In experiments on Al2S3 (P61), the band gap is 4.1 eV. B3LYP predicts that Al2S3 (R-3c) has a calculated band gap of 3.78 eV.
r2SCAN+SOC gives Ag substituting for Zn (6-fold site) in Ca3 Pt1 Zn8 (R-3m, no. 166) (on 1 of 32 sublattice sites) a density of states within about 0.4 eV of the Fermi level of 0.410 states/eV per atom.
BEEF-vdW gives Ti2TaB6 (P6/mmm) a density of states within about 0.4 eV of the Fermi level of 0.228 states/eV per atom.
PBEsol gives Be6 Ni1 Zn1 (R-3m, no. 166) an elastic constant C33 of 327.5 GPa, an elastic constant C44 of 73.55 GPa, a Poisson's ratio (Hill average) of 0.261, a longitudinal speed of sound in a polycrystal of 7.641 km/s, a transverse speed of sound in a polycrystal of 4.346 km/s and an elastic Debye temperature of 697.0 K.
PET-OMAD-S (machine-learned potential) gives Ga substituting for Ge (site 1 of 3) in Co6 Ge4 Hf1 Si2 (P312, no. 149) (on 1 of 12 sublattice sites) a substitution energy of -0.02 eV.
r²SCAN gives the neutral Mo vacancy in Mg1 Mo1 O6 Sc2 (R3, no. 146) (40-atom cell, chemical potentials of the pure elements) a defect formation energy of 1.60 eV.
MACE-MPA-0 (machine-learned potential) predicts that Sn substituting for Mg in In1 Mg4 Pd3 (P4/mmm, no. 123) (on 1 of 16 sublattice sites) has a substitution energy of 0.37 eV.
PBEsol predicts that Ba1 Ge1 Sn1 (P2/c, no. 13) has a volume of 30.9 Å³/atom.
PBEsol predicts that the (100) surface of B1 Ba1 F5 (Pmn21, no. 31) (7.4 Å thin film) has an ionization energy of 7.92 eV.
N12 gives the (10-10) surface of Ca1 Ga4 Ni1 Pd2 (R-3m, no. 166) (6.0 Å thin film) a calculated band gap of 0.00 eV.
SOGGA predicts that a neutral F interstitial in SrSiO3 (Pm-3m) (40-atom cell, from the pure elements) (remark: doubtful: it includes the strain energy of another functional's geometry) has a defect formation energy of 3.49 eV.
PET-OMAD-S (machine-learned potential) gives a neutral La vacancy in La2Pd4Ge3Si (P-4m2) (30-atom cell, from the pure elements) a defect formation energy of 4.15 eV.
HSE06 predicts that the (10-10) surface of N2 Ti1 Zr1 (P-3m1, no. 164) (3.6 Å thin film) (remark: doubtful) has a work function of 3.42 eV.
SevenNet-l3i5 (machine-learned potential) gives the neutral Sn vacancy (2-fold site) in Ca1 Fe1 Sn3 (I4mm, no. 107) (25-atom cell, chemical potentials of the pure elements) a defect formation energy of 0.63 eV.
HSE06 gives W substituting for U in Ba2UCoO6 (Fm-3m) (1 in 4) a net spin moment of the cell of 12 μB and a largest spin moment on one atom of 2.658 μB.
r2SCAN+D3(BJ) predicts that niobium disulphide (Cm, no. 8) has a volume of 19.4 Å³/atom.
r2SCAN+SOC predicts that Ag3 La4 Pd1 (P4/mmm, no. 123) has a density of states within about 0.4 eV of the Fermi level of 0.914 states/eV per atom.
HSE06 gives the (110) surface of Al1 In2 P3 (Cmc21, no. 36) (11.9 Å thin film) an ionization energy of 5.86 eV.
PBEsol gives the (11-20) surface of iron(II) carbodiimide (P63/mmc, no. 194) (4.6 Å thin film) (remark: not the ground state) a mean distance to the nearest neighbour of 1.412 Å, a distance between the film's outermost nuclei of 3.097 Å and a shortest distance between two atoms of 1.225 Å.
LDA predicts that the (11-20) surface of C2 Ga1 Sn1 Zr4 (P-6m2, no. 187) (5.0 Å thin film) has a work function of 3.68 eV.
HSE06 predicts that the (101) surface of Ca4 P1 Sn1 (P4/mmm, no. 123) (4.1 Å thin film) has a density of states within about 0.2 eV of the Fermi level of 0.548 states/eV per atom.
PBEsol predicts that La2 N2 Ni1 (I4/mmm, no. 139) (remark: doubtful: the average over energy may be far from the value at the Fermi level itself, and can even change the other way) has a density of states within about 0.4 eV of the Fermi level of 0.413 states/eV per atom.
HSE12 gives the (001) surface of Lu1 Sn2 (Cmcm, no. 63) (4.3 Å thin film) a calculated band gap of 0.00 eV.
PBEsol predicts that Ca1 La2 Pt2 (P4/mbm, no. 127) has a lowest optical phonon at the zone centre (negative if imaginary) of 53.08 cm⁻¹.